Computed values

Within DFT (r2SCAN), orthorhombic Hf₂AlSi (space group Amm2) is found to have an interband ε2 (0.5 eV) of 27, an interband ε2 (0.75 eV) of 18, an interband ε2 (1 eV) of 17, an interband ε2 (1.25 eV) of 16, an interband ε2 (1.5 eV) of 20 and an interband ε2 (2 eV) of 16. Within r2SCAN+U, monoclinic Pu₂Cl₃F (space group C2/m) is found to have a mean Bader basin volume (Pu) of 23.8 Å³, a mean Bader basin volume (Cl) of 30.9 Å³ and a mean Bader basin volume (F) of 13.0 Å³. Within DFT (r2SCAN), CsGaHP3O10 (space group P2/c) is found to have a mean Bader charge (Cs) of 0.93 e, a mean Bader charge (Ga) of 2.15 e, a mean Bader charge (H) of 0.68 e, a mean Bader charge (P) of 3.89 e and a mean Bader charge (O) of -1.54 e. Within DFT (r2SCAN), LaAl11 (space group I41/amd) is found to have a mean Bader charge (La) of 1.39 e and a mean Bader charge (Al) of -0.13 e. Within DFT (r2SCAN), cubic Lu₂RhIr (space group Fm-3m) is found to have a wavelength (dip in reflectance) of 440 nm and a reflectance (dip in reflectance) of 24 %. Within r2SCAN+rVV10, monoclinic CH₄Co₂O₇P₂ (space group C2/c) is found to have an energy of formation of -1.4 eV/atom. monoclinic C₁₆H₁₆ClMnN₂O₃ (space group P2₁) was studied in hybrid DFT (HSE06), where its computed least direct gap equals 3.04 eV. Within DFT (r2SCAN), P3TeO9 (space group Cc) is found to have an effective density of valence states at 300 K of 1.6e+21 per cm³, a distance to the next valence band of its spin of 0.00 eV and a distance to the valence top of the other spin of 1.56 eV. Rb3Sr2UTe6 (space group C2/m) was studied in r2SCAN+rVV10, where its electron density of states mass equals 4.9 m_e, its effective density of conduction states at 300 K equals 2.7e+20 per cm³, its distance to the next conduction band of its spin equals 0.00 eV, its hole mass equals 3.9 m_e, its hole density of states mass equals 5.5 m_e and its effective density of valence states at 300 K equals 3.2e+20 per cm³. Within DFT (r2SCAN), CaMgPdGa2 (space group Imm2) is found to have a resistivity times mean free path along worst axis of 11.6 ×10⁻¹⁶ Ω m². orthorhombic Y₂RhSi (space group Amm2) was studied in DFT (r2SCAN), where its colour CIELAB (L*) equals 80, its colour CIELAB (a*) equals -4, its colour CIELAB (b*) equals 6 and its colour CIELAB (C*) equals 7. HgGeSb2 (space group I-42d) was studied in r2SCAN+rVV10, where its interband ε2 (0.5 eV) equals 7.3, its interband ε2 (0.75 eV) equals 13, its interband ε2 (1 eV) equals 26, its interband ε2 (1.25 eV) equals 24, its interband ε2 (1.5 eV) equals 19 and its interband ε2 (2 eV) equals 12. Within DFT (r2SCAN), hexagonal EuPd₂Cu₃ (space group P6/mmm) is found to have an electrons per atom (filled shells, Eu 5d) of 1.7, a band centre from the Fermi level (filled shells, Eu 5d) of -3.13 eV, an electrons per atom (filled shells, Eu 4f) of 6.8, a band centre from the Fermi level (filled shells, Eu 4f) of -0.29 eV, an electrons per atom (filled shells, Pd 4d) of 9.4 and a band centre from the Fermi level (filled shells, Pd 4d) of -2.93 eV. Within DFT (r2SCAN), rhombohedral Ba₂Mg₆ZnAl (space group R-3m) is found to have an interband ε2 (3 eV) of 7.8 and an interband ε2 (5 eV) of 2.1. Within DFT (r2SCAN), tetragonal Ni₃Pt₄Si (space group I4/mmm) is found to have an energy of formation of -0.3 eV/atom. monoclinic Rb₂LiRuBr₆ (space group C2/m) was studied in r2SCAN+rVV10, where its electron mass (along b) equals 2.5 m_e. Within r2SCAN+rVV10, CaZnSb2 (space group Pnma) is found to have a mean Bader charge (Ca) of 1.40 e, a mean Bader charge (Zn) of 0.27 e and a mean Bader charge (Sb) of -0.84 e. hexagonal Hf₄AlSnN₂ (space group P-6m2) was studied in DFT (r2SCAN), where its field gradient Vzz (N) equals -0.23 ×10²¹ V/m², its field gradient's asymmetry (N) equals 0.00, its quadrupole coupling size (N) equals 0.114 MHz and its highest NQR line (N) equals 0.086 MHz. monoclinic Fr₂NpO₂Br₄ (space group P2₁/c) was studied in r2SCAN+rVV10 shifted to the HSE06 gap, where its onset of direct absorption at 1 per μm equals 3.12 eV, its computed onset above band gap equals 0.36 eV, its onset of direct absorption at 10 per μm equals 3.18 eV, its direct absorption at 589 nm equals 0.00 per μm and its efficiency of an ideal solar cell 0.5 μm thick by direct absorption equals 2.9 %. Pd6AuZn (space group C2/m) was studied in DFT (r2SCAN), where its field gradient Vzz (Zn) equals 0.77 ×10²¹ V/m², its field gradient's asymmetry (Zn) equals 0.09, its quadrupole coupling size (Zn) equals 2.27 MHz and its highest NQR line (Zn) equals 0.681 MHz. Within r2SCAN+rVV10, tetragonal La₄SnSb₂Te (space group I-4m2) is found to have an energy of formation of -1.5 eV/atom. monoclinic BiSb₃Te₃S₃ (space group Cm) was studied in r2SCAN+rVV10, where its nearest neighbours (Sb–S) equals 2.55 Å, its nearest neighbours (Bi–S) equals 2.83 Å and its nearest neighbours (Sb–Te) equals 2.88 Å. Within r2SCAN+U, rhombohedral Cu₃(PO₄)F₃ (space group R3) is found to have a mean Bader charge (Cu) of 1.35 e, a mean Bader charge (P) of 3.85 e, a mean Bader charge (O) of -1.44 e and a mean Bader charge (F) of -0.71 e. tetragonal CaZrMn₄Si₄ (space group P4/mmm) was studied in DFT (r2SCAN), where its permittivity at 633 nm (ε1) equals 4.0 and its permittivity at 633 nm (ε2) equals 18. monoclinic SrCa₂MnBr₈ (space group P2/m) was studied in hybrid DFT (HSE06), where its computed band gap equals 5.2 eV. rhombohedral Ni₂MnSnO₆ (space group R3) was studied in r2SCAN+U, where its energy of formation equals -1.6 eV/atom. Within DFT (r2SCAN), tetragonal La₂Cu₃AuGa₄ (space group P-4m2) is found to have a volume of 19 Å³/atom. Within DFT (r2SCAN), FeNi3 (space group Cmmm) is found to have a shear modulus of 96.2 GPa, a Young's modulus of 250 GPa, a Poisson ratio of 0.30, a density of 8.86 g/cm³, a hydrostatic bulk modulus of 208 GPa and a universal anisotropy index of 1.1. Within r2SCAN+rVV10, monoclinic K₂CrNpSe₄ (space group P2/m) is found to have a sizes of spin moments (with spin-orbit coupling, Cr) of 3.24 μB, a sizes of spin moments (with spin-orbit coupling, Np) of 3.41 μB and a net spin moment (with spin-orbit coupling) of 6.87 μB per formula unit. cubic La₁₂Ni₆Si (space group Im-3) was studied in DFT (r2SCAN), where its nearest neighbours (Ni–Ni) equals 2.57 Å, its nearest neighbours (La–Ni) equals 2.76 Å and its nearest neighbours (La–Si) equals 3.61 Å. Within r2SCAN+rVV10, beta-CsSb (space group P21/c) is found to have a distance to the next valence band of 0.01 eV. tetragonal SrAu₄Al₄ (space group I4/m) was studied in DFT (r2SCAN), where its mean Bader charge (Sr) equals 1.50 e, its mean Bader charge (Au) equals -2.24 e and its mean Bader charge (Al) equals 1.87 e.